Simulation summary

Within binary-encounter-Bethe (BEB) theory on G0W0 levels//ωB97X-D3(BJ), gaseous AsH(NMe2) (name: (dimethylamido)hydridoarsenic) (remark: not checked against measurements) is found to have a total electron-impact ionization cross section at 8 eV of 0.164 Å², a total electron-impact ionization cross section at 10 eV of 0.588 Å², a total electron-impact ionization cross section at 12 eV of 1.39 Å², a total electron-impact ionization cross section at 15 eV of 2.87 Å², a total electron-impact ionization cross section at 20 eV of 5.78 Å² and a total electron-impact ionization cross section at 30 eV of 9.84 Å².

Within PBEsol ΔSCF on r2SCAN+rVV10 geometries, a C atom (in C3H9Si; bonded to 3 H and Si) of the adsorbed product of the step SiHMe3 → SiMe3* + H* on uncovered (110) face of tantalum (coverage 0.81 per nm²) (remark: its lab check passed, but had no case like this; the product may have lower forms) is found to have a core-level C 1s binding energy (from the Fermi level, calibrated to one measured line) of 283.87 eV.

A Zn atom (neighbours O at 1.97, 2.00 and 2.03 Å; H at 1.64 Å; nearest metal Zn at 2.97 Å; 1.64 Å from the defect) at interstitial H (charge -1; as H on metal; nearest metals Zn at 1.6 Å, Zn at 1.8 Å, Zn at 2.9 Å, In at 2.9 Å and In at 3.1 Å) in amorphous indium zinc oxide with an atomic In:Zn ratio of 2:1 was studied in HSE06 on r2SCAN geometries (remark: such values missed their lab check; a learned potential made the glass; usually not the lowest form at this charge), where its quadrupole coupling C_Q of ⁶⁷Zn equals -15.5 MHz and its field-gradient asymmetry η equals 0.33.

The band of the O-C stretch of CH3 bonded to O (one mode per cell) at the reacting site before the step OMe* + H* → MeOH (earlier: MeOH dissociates at a bond to H) on bare Ir(111) (1.0 nm² cell) was studied in rev-vdW-DF2 (remark: such values missed their lab check in r2SCAN+rVV10), where its harmonic wavenumber equals 1003 cm-1.